Relaxed structures from a DFT study of these cases:
- a regular Si-Si bond with added F near the interface of SiO2 on Si0.5Ge0.5(001) strained to Si
- a regular Si-Si bond near the interface of SiO2 on Si0.5Ge0.5(001) strained to Si

They can include metastable forms and reference structures, such as a clean host or a free molecule. Learned potentials proposed many of the starting structures, and made any amorphous part.

A periodic cell (FGe44H6O69Si89, charge -1), relaxed in r2SCAN:
209
Lattice="10.8886 0 0 0 10.8886 0 0.5626 0.159 30.5215" pbc="T T T"
O 2.864 8.16 0.114
O 8.387 2.66 0.231
Si 4.411 4.14 0.634
Si 1.701 7.08 0.581
Si 3.942 9.312 0.619
Si 1.331 1.222 0.707
Si 9.152 9.09 0.743
Si 7.296 1.535 0.758
Si 9.454 3.77 0.835
Si 7.511 7.336 0.758
Si 2.809 5.392 1.857
Ge 5.624 8.217 1.93
Ge 5.736 2.79 2.046
Si 8.323 5.481 1.995
Ge 0.15 8.216 1.963
Si 2.825 10.865 2.003
Si 8.296 10.813 2.105
Ge 0.11 2.612 2.164
Ge 4.213 6.756 3.308
Ge 4.228 1.385 3.356
Si 1.54 4.072 3.367
Ge 9.716 6.782 3.428
Si 1.499 9.543 3.429
Si 7.034 4.146 3.48
Si 6.888 9.545 3.46
Ge 9.636 1.245 3.564
Si 2.897 2.777 4.769
Ge 0.175 5.366 4.831
Ge 5.569 5.427 4.837
Si 2.884 8.164 4.75
Si 8.307 8.195 4.782
Si 8.335 2.747 4.865
Ge 0.165 10.793 4.939
Ge 5.557 10.892 4.852
Ge 1.6 1.389 6.215
Si 4.209 4.071 6.237
Ge 1.588 6.755 6.195
Ge 6.992 6.818 6.221
Si 4.204 9.496 6.203
Ge 6.976 1.374 6.26
Si 9.678 4.053 6.269
Si 9.624 9.441 6.279
Si 8.297 5.391 7.625
Ge 0.151 8.048 7.623
Ge 5.591 8.194 7.641
Si 2.933 10.854 7.606
Ge 0.167 2.726 7.68
Ge 5.598 2.767 7.661
Si 2.892 5.405 7.651
Si 8.304 10.857 7.664
F 0.27 10.705 7.862
Si 1.357 9.668 8.905
Ge 4.21 1.357 9.03
Ge 9.643 6.725 9.05
Ge 9.601 1.381 9.131
Si 1.548 4.078 9.06
Si 6.953 4.121 9.068
Ge 4.159 6.852 9.074
Si 6.95 9.547 9.061
Si 8.311 8.171 10.4
Si 2.758 8.308 10.377
Si 2.883 2.733 10.452
Si 8.267 2.801 10.498
Ge 5.566 5.45 10.471
Ge 11.042 5.374 10.48
Ge 5.556 10.883 10.472
Ge 10.996 10.861 10.57
Ge 1.556 6.817 11.824
Si 4.136 9.558 11.843
Ge 1.559 1.371 11.897
Ge 6.905 1.412 11.893
Si 4.207 4.077 11.871
Si 9.655 4.078 11.909
Ge 6.999 6.824 11.87
Si 9.575 9.48 11.864
Ge 10.958 8.107 13.222
Ge 5.574 8.26 13.197
Si 8.198 10.811 13.203
Ge 11.063 2.744 13.293
Si 2.893 5.428 13.251
Si 8.334 5.431 13.301
Si 2.869 10.888 13.337
Ge 5.546 2.8 13.385
Ge 9.6 1.249 14.52
Ge 4.264 6.857 14.622
Si 1.452 9.445 14.563
Si 1.583 4.1 14.67
Si 7.013 4.151 14.749
Si 6.889 9.549 14.692
Ge 4.162 1.401 14.842
Ge 9.636 6.788 14.779
Si 10.933 10.72 15.873
Si 8.365 2.661 15.978
Si 2.799 8.169 15.974
Ge 11.117 5.395 16.119
Ge 5.809 5.715 16.123
Si 8.259 8.251 16.09
Si 3.015 3.007 16.227
Ge 5.602 10.895 16.206
O 1.086 0.882 16.584
Si 10.073 3.605 17.26
Si 7.311 1.168 17.436
Si 4.229 4.609 17.365
Si 1.829 6.585 17.405
Si 3.965 9.599 17.38
Si 9.435 9.759 17.382
Si 0.804 2.002 17.718
O 2.293 2.662 17.723
Ge 6.943 7.186 17.776
O 3.068 5.641 17.93
O 8.413 10.937 17.939
H 3.048 10.532 18.094
H 9.657 3.979 18.625
O 5.014 3.976 18.65
O 1.122 7.22 18.733
O 9.994 8.966 18.716
O 6.811 2.008 18.75
Si 5.342 8.55 18.895
O 11.23 1.198 19.049
Si 6.325 3.41 19.394
O 7.55 4.482 19.434
O 9.604 6.413 19.477
Si 10.642 7.671 19.452
Si 8.017 6.037 19.651
O 5.947 9.843 19.744
O 4.774 7.523 20.059
Si 10.936 1.232 20.63
O 5.859 3.12 20.902
O 9.345 1.174 20.992
O 11.049 8.131 20.953
O 0.679 2.603 21.178
O 7.753 6.337 21.245
Si 5.653 10.407 21.235
O 4.664 0.792 21.299
O 0.714 10.776 21.261
O 3.269 2.967 21.53
Si 4.581 7.671 21.661
Si 4.731 2.347 21.75
O 1.605 4.97 21.897
Si 10.946 9.436 21.899
O 7.052 10.895 21.858
O 3.053 7.276 22.017
Si 8.609 0.257 22.119
Si 1.791 3.35 22.069
O 4.948 9.202 22.071
O 9.366 9.715 22.158
O 5.535 6.675 22.497
Si 7.035 6.113 22.684
Si 2.342 6.071 22.826
O 7.015 4.552 23.144
O 5.228 2.528 23.285
O 0.803 9.159 23.297
O 8.756 0.982 23.548
O 1.521 2.84 23.577
O 3.484 5.239 23.617
O 1.345 6.678 23.936
O 7.734 6.965 23.873
Si 6.228 3.504 24.11
H 1.983 3.247 24.317
Si 0.684 8.053 24.465
O 10.039 7.746 24.78
Si 8.114 1.211 25.005
O 7.228 2.566 24.964
O 5.364 4.375 25.167
Si 3.937 5.119 25.154
Si 8.601 7.213 25.216
O 7.214 10.799 25.414
O 2.77 4.198 25.812
O 4.05 6.577 25.825
O 1.399 8.595 25.788
O 9.348 1.432 26.024
O 8.74 5.804 26.019
O 7.969 8.359 26.18
O 5.454 8.831 26.194
Si 6.899 9.554 26.417
H 2.843 10.594 26.352
O 0.792 2.671 26.662
Si 4.568 7.665 26.912
Si 2.168 9.431 26.938
Si 10.187 2.225 27.15
Si 2.065 3.555 27.119
O 9.393 3.605 27.485
Si 9.001 5.184 27.496
O 3.283 8.407 27.562
O 3.159 2.614 27.838
O 5.317 4.164 27.912
O 6.934 10.174 27.916
O 5.449 6.842 28.002
O 1.105 9.946 28.043
O 1.655 4.771 28.086
O 5.421 1.46 28.238
O 10.221 6.033 28.174
O 7.635 5.349 28.335
O 10.375 1.177 28.375
Si 4.609 2.828 28.521
Si 6.05 5.454 28.596
Si 6.182 0.235 28.995
Si 0.61 5.534 29.054
Si 11.04 10.751 29.076
O 9.929 9.733 29.678
O 1.428 6.729 29.765
H 7.779 7.268 29.845
O 5.111 10.218 29.804
O 7.272 0.915 29.964
O 4.462 3.13 30.103
O 10.924 4.47 30.11
H 2.465 2.279 30.226
O 5.77 5.39 30.194
O 0.987 0.311 30.375

A periodic cell (FGe44H6O69Si89, net moment 1 μB), relaxed in r2SCAN:
209
Lattice="10.8886 0 0 0 10.8886 0 0.5626 0.159 30.5215" pbc="T T T"
O 2.874 8.142 0.12
O 8.387 2.649 0.239
Si 4.398 4.124 0.609
Si 1.701 7.066 0.569
Si 3.946 9.304 0.606
Si 1.329 1.224 0.679
Si 7.288 1.524 0.744
Si 7.523 7.317 0.721
Si 9.151 9.069 0.707
Si 9.457 3.763 0.825
Si 2.805 5.372 1.844
Ge 0.148 8.211 1.942
Ge 5.649 8.208 1.897
Ge 5.722 2.78 2.028
Si 8.322 5.473 1.978
Si 2.822 10.867 1.979
Si 8.286 10.781 2.074
Ge 0.125 2.617 2.151
Ge 4.248 6.736 3.244
Ge 4.225 1.372 3.348
Si 1.543 4.065 3.38
Si 7.033 4.131 3.449
Ge 9.724 6.77 3.409
Si 1.507 9.533 3.399
Ge 9.642 1.209 3.499
Si 6.886 9.532 3.461
Si 2.945 8.165 4.659
Si 2.893 2.746 4.782
Si 8.342 2.699 4.784
Ge 0.185 5.379 4.838
Ge 5.564 5.411 4.803
Si 8.313 8.173 4.771
Ge 0.154 10.778 4.905
Ge 5.543 10.881 4.859
Ge 1.659 6.816 6.121
Ge 1.548 1.355 6.213
Ge 6.984 1.378 6.23
Si 9.662 3.996 6.193
Si 4.206 4.07 6.226
Ge 6.965 6.819 6.198
Si 4.162 9.492 6.204
Si 9.61 9.465 6.256
Si 8.252 5.318 7.516
Ge 0.239 8.173 7.532
Ge 5.597 2.758 7.647
Si 2.871 5.405 7.626
Ge 5.571 8.195 7.634
Si 2.834 10.828 7.623
Si 8.303 10.856 7.646
Ge 0.166 2.727 7.654
Ge 10.241 6.142 8.422
Ge 4.187 1.34 9.007
Si 6.904 9.585 9.048
Ge 9.634 1.351 9.068
Si 1.605 4.017 9.055
Si 6.982 4.094 9.062
Ge 4.19 6.799 9.057
Si 1.493 9.51 9.053
F 9.216 7.536 9.833
Si 2.926 2.712 10.466
Si 8.302 2.76 10.476
Ge 0.225 5.292 10.492
Ge 5.599 5.431 10.477
Si 2.848 8.209 10.455
Ge 11.007 10.846 10.491
Ge 5.535 10.909 10.475
Si 8.11 8.414 10.655
Ge 1.546 1.369 11.87
Ge 6.891 1.444 11.895
Si 4.211 4.095 11.885
Si 9.639 4.079 11.901
Ge 1.512 6.81 11.854
Ge 6.929 6.835 11.947
Si 4.14 9.585 11.874
Si 9.566 9.628 11.962
Ge 10.923 8.141 13.232
Ge 11.047 2.748 13.284
Si 2.885 5.446 13.267
Si 8.327 5.443 13.311
Ge 5.523 8.276 13.265
Si 2.839 10.904 13.344
Si 8.178 10.917 13.284
Ge 5.545 2.832 13.403
Ge 9.585 1.326 14.592
Si 1.431 9.461 14.578
Si 1.576 4.098 14.664
Ge 4.22 6.871 14.674
Si 6.883 9.57 14.715
Ge 4.158 1.414 14.841
Si 7.009 4.179 14.777
Ge 9.625 6.799 14.792
Si 10.917 10.748 15.89
Si 2.766 8.198 16.009
Si 8.357 2.723 16.051
Ge 11.12 5.402 16.115
Ge 5.798 5.742 16.142
Si 8.253 8.264 16.106
Si 3.012 3.018 16.228
Ge 5.59 10.914 16.221
O 1.085 0.904 16.585
Si 10.086 3.641 17.311
Si 4.222 4.62 17.375
Si 1.815 6.597 17.423
Si 3.952 9.623 17.401
Si 9.43 9.775 17.402
Si 7.297 1.186 17.465
Si 0.807 2.014 17.736
O 2.298 2.673 17.725
Ge 6.935 7.202 17.793
O 3.058 5.651 17.932
O 8.397 10.947 17.945
H 3.042 10.566 18.109
O 5.004 3.976 18.65
H 9.722 4.042 18.683
O 1.101 7.213 18.749
O 9.991 8.978 18.726
O 6.79 2.006 18.782
Si 5.333 8.567 18.91
O 11.229 1.192 19.051
Si 6.311 3.42 19.412
O 7.54 4.488 19.422
O 9.585 6.43 19.486
Si 10.629 7.682 19.474
Si 8.004 6.04 19.664
O 5.94 9.86 19.745
O 4.768 7.533 20.062
Si 10.932 1.238 20.636
O 5.84 3.151 20.918
O 9.34 1.177 20.99
O 11.041 8.144 20.968
O 0.67 2.618 21.162
Si 5.647 10.423 21.242
O 4.662 0.81 21.297
O 7.734 6.335 21.251
O 0.714 10.786 21.271
O 3.255 2.975 21.538
Si 4.571 7.683 21.669
Si 4.717 2.361 21.763
O 1.592 4.984 21.892
Si 10.945 9.45 21.918
O 7.049 10.901 21.86
O 3.043 7.286 22.013
Si 8.604 0.268 22.125
Si 1.773 3.364 22.068
O 4.938 9.215 22.07
O 9.366 9.729 22.176
O 5.524 6.686 22.503
Si 7.02 6.115 22.695
Si 2.334 6.079 22.824
O 7.002 4.555 23.151
O 5.217 2.531 23.297
O 0.807 9.17 23.311
O 8.745 1.006 23.547
O 1.488 2.852 23.571
O 3.479 5.242 23.607
O 1.347 6.686 23.942
O 7.723 6.97 23.877
Si 6.218 3.508 24.121
H 1.953 3.25 24.315
Si 0.681 8.057 24.473
O 10.034 7.746 24.77
Si 8.101 1.215 25.006
O 7.215 2.571 24.979
Si 3.924 5.123 25.146
O 5.353 4.385 25.172
Si 8.599 7.214 25.214
O 7.206 10.797 25.405
O 2.757 4.197 25.798
O 4.03 6.58 25.823
O 1.38 8.594 25.808
O 9.333 1.425 26.031
O 8.739 5.804 26.016
O 7.972 8.359 26.181
O 5.454 8.824 26.182
H 2.843 10.594 26.331
Si 6.896 9.55 26.405
O 0.782 2.666 26.649
Si 4.563 7.664 26.904
Si 2.173 9.438 26.935
Si 10.179 2.224 27.144
Si 2.055 3.55 27.102
O 9.39 3.604 27.486
Si 8.995 5.181 27.49
O 3.287 8.416 27.563
O 3.15 2.607 27.819
O 5.309 4.157 27.903
O 6.93 10.167 27.908
O 5.441 6.837 27.996
O 1.648 4.763 28.076
O 1.133 9.969 28.056
O 5.412 1.452 28.223
O 10.21 6.031 28.179
O 7.627 5.343 28.33
O 10.375 1.184 28.378
Si 4.598 2.819 28.5
Si 6.041 5.448 28.582
Si 6.176 0.231 28.977
Si 0.605 5.526 29.041
Si 11.038 10.756 29.07
O 9.928 9.72 29.652
O 1.428 6.72 29.759
H 7.78 7.243 29.815
O 5.107 10.216 29.797
O 7.263 0.914 29.95
O 4.447 3.114 30.088
O 10.929 4.463 30.107
H 2.444 2.257 30.168
O 5.761 5.379 30.184
O 0.945 0.307 30.403

A periodic cell (FGe44H6O69Si89, net moment 1 μB), relaxed in r2SCAN:
209
Lattice="10.8886 0 0 0 10.8886 0 0.5626 0.159 30.5215" pbc="T T T"
O 2.856 8.153 0.127
O 8.371 2.659 0.243
Si 4.39 4.138 0.615
Si 1.686 7.075 0.576
Si 3.932 9.312 0.61
Si 1.313 1.224 0.686
Si 7.497 7.339 0.732
Si 9.131 9.094 0.72
Si 7.276 1.533 0.751
Si 9.445 3.772 0.824
Si 2.798 5.385 1.861
Ge 0.125 8.222 1.948
Ge 5.621 8.218 1.921
Ge 5.709 2.79 2.037
Si 8.308 5.491 1.976
Si 2.806 10.871 1.989
Si 8.276 10.807 2.103
Ge 0.107 2.619 2.156
Ge 4.209 1.378 3.348
Ge 4.213 6.756 3.283
Si 1.529 4.067 3.378
Si 7.014 4.159 3.446
Ge 9.707 6.781 3.415
Si 1.478 9.544 3.405
Ge 9.62 1.251 3.536
Si 6.872 9.542 3.468
Si 2.875 8.165 4.711
Si 2.877 2.751 4.791
Si 8.313 2.759 4.825
Ge 0.175 5.384 4.838
Ge 5.557 5.431 4.828
Si 8.302 8.185 4.789
Ge 0.132 10.788 4.924
Ge 5.529 10.896 4.861
Ge 1.532 1.365 6.221
Ge 6.966 1.398 6.223
Si 9.662 4.047 6.227
Si 4.194 4.074 6.227
Ge 1.592 6.799 6.181
Ge 6.97 6.819 6.224
Si 4.135 9.507 6.188
Si 9.603 9.468 6.27
Si 2.872 5.409 7.642
Si 8.291 5.363 7.609
Ge 0.165 8.108 7.626
Ge 5.524 8.198 7.621
Si 2.831 10.838 7.638
Si 8.25 10.866 7.647
Ge 0.144 2.735 7.673
Ge 5.58 2.761 7.654
Ge 4.16 1.369 9.01
Si 1.552 4.067 9.047
Ge 9.657 6.67 9.016
Si 6.833 9.565 9.032
Ge 9.625 1.35 9.076
Si 6.965 4.088 9.062
Ge 4.197 6.789 9.069
Si 1.5 9.516 9.05
F 9.476 9.372 9.178
Si 8.451 8.335 10.252
Si 2.906 2.771 10.467
Si 8.3 2.76 10.488
Ge 11.039 5.343 10.475
Ge 5.649 5.462 10.508
Si 2.852 8.206 10.467
Ge 5.502 10.902 10.472
Ge 11.049 10.869 10.538
Ge 7.123 6.914 11.787
Ge 1.593 1.385 11.876
Ge 6.911 1.393 11.88
Si 4.25 4.101 11.869
Si 9.655 4.06 11.911
Ge 1.529 6.776 11.851
Si 9.613 9.502 11.914
Si 4.159 9.564 11.885
Ge 5.623 8.231 13.188
Si 8.211 10.819 13.23
Ge 11.076 2.731 13.297
Si 2.917 5.422 13.27
Si 8.327 5.445 13.284
Ge 10.969 8.107 13.262
Ge 5.571 2.802 13.387
Si 2.87 10.898 13.357
Ge 9.602 1.266 14.538
Ge 4.282 6.869 14.625
Si 1.469 9.445 14.584
Si 1.597 4.088 14.673
Si 6.9 9.54 14.699
Ge 4.184 1.404 14.842
Si 7.033 4.162 14.751
Ge 9.639 6.767 14.787
Si 10.937 10.724 15.883
Si 8.381 2.68 16.003
Si 2.821 8.176 15.991
Ge 11.136 5.389 16.125
Ge 5.82 5.719 16.128
Si 8.272 8.244 16.101
Si 3.031 3.003 16.238
Ge 5.619 10.895 16.211
O 1.091 0.896 16.573
Si 10.093 3.613 17.285
Si 7.324 1.171 17.447
Si 4.243 4.61 17.373
Si 1.843 6.588 17.415
Si 3.983 9.609 17.391
Si 9.446 9.757 17.395
Si 0.818 1.998 17.73
O 2.311 2.651 17.729
Ge 6.954 7.183 17.787
O 3.08 5.64 17.933
O 8.421 10.934 17.94
H 3.061 10.547 18.092
H 9.691 3.997 18.65
O 5.032 3.977 18.65
O 1.129 7.218 18.737
O 10.007 8.966 18.723
O 6.819 2.005 18.758
Si 5.355 8.555 18.906
O 11.238 1.178 19.046
Si 6.339 3.409 19.405
O 7.566 4.478 19.435
O 9.613 6.415 19.483
Si 10.653 7.671 19.466
Si 8.028 6.032 19.663
O 5.963 9.845 19.748
O 4.774 7.527 20.057
Si 10.944 1.228 20.631
O 5.866 3.123 20.908
O 9.353 1.172 20.991
O 11.061 8.133 20.962
O 0.687 2.607 21.155
O 7.755 6.337 21.25
Si 5.66 10.411 21.241
O 4.671 0.795 21.295
O 0.725 10.778 21.269
O 3.274 2.972 21.518
Si 4.579 7.674 21.662
Si 4.732 2.349 21.751
O 1.606 4.973 21.888
Si 10.955 9.44 21.91
O 7.058 10.897 21.864
O 3.05 7.28 22.012
Si 8.616 0.259 22.122
Si 1.793 3.353 22.056
O 4.95 9.204 22.07
O 9.374 9.718 22.163
O 5.532 6.673 22.491
Si 7.031 6.113 22.687
Si 2.34 6.074 22.82
O 7.012 4.552 23.145
O 5.222 2.53 23.288
O 0.808 9.162 23.31
O 8.761 0.988 23.55
O 1.518 2.835 23.559
O 3.484 5.241 23.608
O 1.345 6.677 23.934
O 7.722 6.969 23.877
Si 6.224 3.506 24.111
H 1.977 3.239 24.303
Si 0.681 8.048 24.469
O 10.035 7.739 24.774
Si 8.107 1.212 25.002
O 7.222 2.567 24.967
Si 3.932 5.122 25.146
O 5.36 4.379 25.168
Si 8.595 7.214 25.214
O 7.207 10.799 25.409
O 2.764 4.201 25.803
O 4.04 6.579 25.824
O 1.383 8.582 25.805
O 9.334 1.427 26.032
O 8.729 5.806 26.021
O 7.969 8.362 26.182
O 5.45 8.83 26.188
H 2.826 10.594 26.344
Si 6.894 9.554 26.408
O 0.78 2.675 26.649
Si 4.561 7.666 26.906
Si 2.161 9.429 26.938
Si 10.178 2.229 27.143
Si 2.055 3.557 27.103
O 9.386 3.608 27.49
Si 8.989 5.184 27.494
O 3.282 8.413 27.565
O 3.145 2.612 27.827
O 5.306 4.162 27.911
O 6.925 10.173 27.912
O 5.44 6.843 28.002
O 1.645 4.769 28.078
O 1.11 9.948 28.057
O 5.408 1.46 28.24
O 10.205 6.035 28.182
O 7.626 5.346 28.342
O 10.377 1.189 28.378
Si 4.592 2.828 28.509
Si 6.039 5.454 28.588
Si 6.171 0.233 28.984
Si 0.6 5.529 29.043
Si 11.029 10.755 29.068
O 9.908 9.739 29.664
O 1.419 6.72 29.767
H 7.758 7.27 29.824
O 5.101 10.216 29.802
O 7.257 0.909 29.964
O 4.434 3.13 30.095
O 10.921 4.463 30.107
H 2.436 2.268 30.188
O 5.755 5.39 30.191
O 0.949 0.304 30.394

A periodic cell (FGe44H6O69Si89, charge +1), relaxed in r2SCAN:
209
Lattice="10.8886 0 0 0 10.8886 0 0.5626 0.159 30.5215" pbc="T T T"
O 2.885 8.137 0.13
O 8.396 2.644 0.248
Si 4.408 4.123 0.602
Si 1.712 7.062 0.569
Si 3.954 9.302 0.609
Si 1.332 1.211 0.678
Si 7.296 1.519 0.742
Si 7.526 7.312 0.723
Si 9.155 9.064 0.704
Si 9.467 3.757 0.828
Si 2.822 5.371 1.846
Ge 0.155 8.21 1.939
Ge 5.655 8.206 1.903
Ge 5.73 2.78 2.026
Si 8.328 5.469 1.978
Si 2.824 10.859 1.985
Si 8.292 10.775 2.074
Ge 0.132 2.603 2.155
Ge 4.235 1.367 3.341
Ge 4.256 6.737 3.259
Si 1.56 4.054 3.367
Ge 9.733 6.769 3.403
Si 1.505 9.53 3.409
Ge 9.646 1.198 3.504
Si 7.035 4.134 3.451
Si 6.896 9.526 3.463
Si 2.944 8.165 4.673
Si 2.909 2.744 4.773
Si 8.332 2.685 4.779
Ge 0.196 5.367 4.813
Ge 5.583 5.421 4.821
Si 8.329 8.168 4.771
Ge 0.152 10.772 4.925
Ge 5.55 10.875 4.853
Ge 1.668 6.78 6.112
Ge 1.567 1.352 6.202
Ge 6.986 1.365 6.233
Si 9.697 3.958 6.154
Si 4.22 4.066 6.22
Ge 7.008 6.818 6.22
Si 4.181 9.484 6.205
Si 9.609 9.447 6.278
Si 8.309 5.261 7.496
Ge 0.286 8.158 7.529
Ge 0.176 2.708 7.646
Ge 5.607 2.762 7.643
Si 2.899 5.41 7.625
Ge 5.596 8.203 7.648
Si 2.851 10.833 7.614
Si 8.294 10.85 7.665
Ge 10.062 6.351 8.642
Ge 4.13 1.41 8.998
Si 1.56 4.069 9.032
Ge 9.636 1.35 9.066
Si 6.999 4.087 9.064
Ge 4.206 6.808 9.059
Si 1.522 9.518 9.053
Si 6.806 9.692 9.081
F 8.775 7.629 9.418
Ge 5.448 0.113 10.498
Si 8.302 2.749 10.479
Si 2.871 2.769 10.465
Ge 0.194 5.338 10.531
Ge 5.61 5.431 10.47
Si 2.868 8.218 10.457
Ge 11.022 10.848 10.474
Si 8.002 8.474 10.657
Ge 1.541 1.374 11.869
Ge 6.893 1.444 11.908
Si 4.218 4.1 11.881
Si 9.623 4.066 11.911
Ge 1.548 6.824 11.868
Si 4.135 9.598 11.89
Si 9.601 9.565 11.904
Ge 6.933 6.826 11.954
Ge 10.937 8.124 13.243
Si 8.19 10.867 13.238
Ge 11.047 2.743 13.29
Si 2.901 5.439 13.277
Si 8.329 5.441 13.325
Ge 5.526 8.279 13.268
Ge 5.544 2.829 13.408
Si 2.833 10.911 13.354
Ge 9.575 1.3 14.563
Si 1.428 9.466 14.586
Si 1.579 4.095 14.669
Ge 4.224 6.874 14.681
Si 6.895 9.563 14.712
Ge 4.157 1.413 14.848
Si 6.999 4.181 14.783
Ge 9.629 6.794 14.803
Si 10.91 10.748 15.892
Si 8.352 2.703 16.026
Si 2.767 8.199 16.011
Ge 11.122 5.396 16.12
Si 8.255 8.26 16.112
Si 3.011 3.017 16.238
Ge 5.798 5.745 16.154
Ge 5.594 10.908 16.215
O 1.075 0.918 16.567
Si 10.075 3.629 17.294
Si 4.22 4.62 17.386
Si 1.813 6.598 17.429
Si 3.956 9.622 17.4
Si 9.429 9.776 17.409
Si 7.294 1.184 17.462
Si 0.8 2.01 17.737
O 2.291 2.671 17.725
Ge 6.938 7.204 17.802
O 3.055 5.652 17.931
O 8.392 10.945 17.941
H 3.044 10.581 18.085
O 5.003 3.98 18.656
H 9.679 4.034 18.654
O 1.099 7.22 18.747
O 9.99 8.976 18.725
O 6.788 2.015 18.767
Si 5.332 8.571 18.919
O 11.217 1.182 19.042
Si 6.311 3.42 19.418
O 7.539 4.489 19.42
O 9.588 6.428 19.48
Si 10.629 7.682 19.481
Si 8.009 6.037 19.675
O 5.936 9.868 19.743
O 4.771 7.532 20.062
Si 10.935 1.236 20.635
O 5.848 3.142 20.921
O 9.345 1.18 20.992
O 11.04 8.145 20.97
O 0.684 2.619 21.14
Si 5.649 10.424 21.248
O 4.662 0.808 21.302
O 7.741 6.334 21.257
O 0.719 10.784 21.265
O 3.262 2.98 21.537
Si 4.574 7.679 21.673
Si 4.72 2.358 21.771
O 1.595 4.984 21.887
Si 10.95 9.452 21.922
O 7.055 10.901 21.854
O 3.046 7.284 22.011
Si 8.608 0.271 22.13
Si 1.777 3.364 22.061
O 4.945 9.211 22.069
O 9.371 9.733 22.179
O 5.529 6.681 22.5
Si 7.024 6.112 22.703
Si 2.336 6.078 22.824
O 7.006 4.551 23.154
O 5.221 2.529 23.302
O 0.815 9.171 23.312
O 8.744 1.009 23.551
O 1.481 2.846 23.558
O 3.48 5.241 23.607
O 1.348 6.685 23.941
O 7.726 6.966 23.883
Si 6.222 3.506 24.127
H 1.945 3.238 24.306
Si 0.686 8.057 24.473
O 10.038 7.75 24.77
Si 8.103 1.215 25.012
O 7.216 2.57 24.989
Si 3.925 5.122 25.146
O 5.356 4.386 25.175
Si 8.606 7.213 25.218
O 7.21 10.795 25.412
O 2.76 4.194 25.8
O 4.03 6.577 25.826
O 1.386 8.591 25.81
O 9.335 1.422 26.038
O 8.752 5.804 26.022
O 7.977 8.355 26.188
O 5.457 8.821 26.184
H 2.846 10.596 26.336
Si 6.9 9.546 26.406
O 0.786 2.66 26.653
Si 4.565 7.662 26.904
Si 2.179 9.436 26.935
Si 10.183 2.221 27.146
Si 2.06 3.545 27.101
O 9.398 3.603 27.498
Si 9.001 5.179 27.494
O 3.292 8.416 27.568
O 3.153 2.603 27.825
O 5.315 4.153 27.909
O 6.932 10.159 27.914
O 5.443 6.835 28
O 1.654 4.755 28.083
O 1.139 9.962 28.063
O 5.418 1.45 28.231
O 10.213 6.026 28.197
O 7.634 5.343 28.336
O 10.38 1.183 28.385
Si 4.602 2.817 28.5
Si 6.047 5.447 28.578
Si 6.183 0.227 28.976
Si 0.614 5.52 29.044
Si 11.043 10.752 29.067
O 9.931 9.716 29.655
O 1.438 6.712 29.768
H 7.78 7.235 29.819
O 5.115 10.219 29.811
O 7.27 0.907 29.956
O 4.45 3.111 30.092
O 10.949 4.46 30.125
H 2.455 2.247 30.175
O 5.769 5.379 30.187
O 0.944 0.296 30.41
